## MoCrCo (space group Imma, #74)
DFT (r2SCAN) results
calculated band-gap energy: 0.00 eV

## Ba2Pd3CuGe4 (space group P-4m2, #115)
DFT (r2SCAN) results
L* value: 82
a* coordinate in CIELAB color space: -3
CIELAB b*: 22
CIELAB chroma C*: 23

## MgSiSe3 (space group P21/c, #14)
r2SCAN+rVV10 results
electron effective mass at 10° from c*: 0.40 m0
conduction-band effective mass along b: 1.8 m0
me* at 10° from a: 2.0 m0

## CsMo3S3 (space group P63/m, #176)
DFT (r2SCAN) results
abs(CQ) for Mo: 3.61 MHz
Mo NQR frequency ν_NQR (highest line): 0.997 MHz
EFG Vzz (S): -2.89 ×10²¹ V/m²
sulfur electric field gradient (EFG) asymmetry parameter: 0.11
abs(CQ) for S: 4.85 MHz
S NQR frequency ν_NQR (highest line): 2.43 MHz

## C28H24O4S4 (space group P-1)
DFT (r2SCAN) results
r2SCAN band gap without spin-orbit coupling: 3.18 eV

## MgWFe4 (space group F-43m, #216)
DFT (r2SCAN) results
absolute value of the spin moment μS at the W site (SOC included): 0.99 μ_B
absolute value of the spin moment μS at the Fe site (SOC included): 2.39 μ_B
total spin magnetic moment with spin-orbit coupling: 7.81 μB per formula unit

## LaFeAl3 (space group Pm-3m, #221)
DFT (r2SCAN) results
interband ε2 at 3 eV: 15
interband ε2 at 5 eV: 6.0

## Fe3ZnAl4 (space group P4/mmm, #123)
DFT (r2SCAN) results
single-crystal elastic constant C11: 195 GPa
single-crystal elastic constant C12: 110 GPa
single-crystal elastic constant C13: 82.1 GPa
single-crystal elastic constant C33: 205 GPa
single-crystal elastic constant C44: 93.7 GPa
single-crystal elastic constant C66: 138 GPa